Q: What does HSE06@PBE give for a two-dimensional crystal of arsenic triselenide (As2Se3) [No. 14] (2-layer-thick film)?
A: The theoretical E_gap is 1.8 eV.
In the lab, bulk As2Se3 (P21/c) shows a band gap of 1.8 eV.